Computed values

According to PET-OMat-S (machine-learned potential), NbCo2Cu [Fm-3m] has a cell volume per atom of 13 Å^3/atom. At the vdW-DF3-opt1 level, the (101) surface of TiBi4 [P4/mcc] (film 8.9 angstroms in thickness) shows an E_vac − E_F of 4.3 eV.